DFT results

Crystal & Symmetry & Case & Functional & Result \\
\hline
LaAl2Pb2 & P-3m1 & (10-11) surface, 7.3 Å film & DFT (PBE) & electron work function 3.93 eV \\
ZrSeTe & - & isolated sheet & PBE+SOC & N(E) within ~0.4 eV of EF 0.261 states/eV per atom \\